| formula | space group | theory | m*_DOS (electrons) [m₀] | NC (300 K) [cm⁻³] | E(next same-spin CB) − E(lowest CB) [eV] | hole eff. mass [m₀] | valence-band density-of-states effective mass [m₀] | valence band effective density of states Nv at 300 K [cm⁻³] |
|---|---|---|---|---|---|---|---|---|
| potassium monoferrite (KFeO2) | Pbca, #61 | r²SCAN+U | 33 | 4.7e+21 | 0.00 | 17 | 15 | 1.5e+21 |